Simulation summary

When the (001) surface of ZrPtGa2 (Pnma) (19.7 Å film) is calculated with DFT (PBEsol), the surface formation energy is 2.0 J/m^2. When tetragonal Co5Si(110) surface (P4/mmm) (slab thickness = 5.4 Å) is calculated with PET-OMat-S (machine-learned potential), the surface formation energy is 2.2 J/m^2. We ran hybrid DFT (HSE06) on tetragonal AlGaCa6(100) surface (I4/mmm) (slab thickness = 5.2 Å) (remark: doubtful: it includes the strain energy of another functional's geometry) and found that its surface formation energy is 0.5 J/m^2. When orthorhombic Bi2CdBa2(100) surface (Cmc21) (slab thickness = 5.0 Å) is calculated with hybrid DFT (HSE06), the surface formation energy is 0.5 J/m^2.